compound & symmetry & method & volume [Å³/atom] \\
\hline
Zr3Ti2Sn3 & P63/mcm & r²SCAN & 21.0 \\
monoclinic Fe$_{5}$O$_{2}$F$_{8}$ & P2$_{1}$/c, no. 14 & r²SCAN+U & 11.7 \\
triclinic Pd$_{4}$Cu$_{4}$Ag & P-1, no. 2 & r²SCAN & 13.8 \\
monoclinic TlSnAsTe$_{3}$ & P2$_{1}$/m, no. 11 & r²SCAN+rVV10 & 33.3 \\
cubic TaCrMnGa & F-43m, no. 216 & r²SCAN & 13.7 \\
monoclinic C$_{2}$H$_{20}$GaNO$_{14}$S$_{2}$ & P2$_{1}$, no. 4 & r²SCAN+rVV10 & 8.8 \\
EuMnTeO6 & P312 & r²SCAN+U & 13.0 \\
Mg2AuGaSe4 & I-42m & r²SCAN+rVV10 & 25.0 \\
monoclinic Cu$_{2}$Si & C2/c, no. 15 & r²SCAN & 12.0 \\
tetragonal ScCrAsO$_{6}$ & P4$_{2}$nm, no. 102 & r²SCAN+U & 10.1 \\
tetragonal Ca$_{2}$Pd$_{3}$ZnGa$_{4}$ & P-4m2, no. 115 & r²SCAN & 18.9 \\
Sc2PdPt & P4/mmm & r²SCAN & 17.8 \\